compound  space group  functional  calculated bandgap energy [eV]
orthorhombic NbO4Rh  Imma  r2SCAN  0.67
tetragonal Br5Mn4N  I-4  r2SCAN+U+rVV10  2.13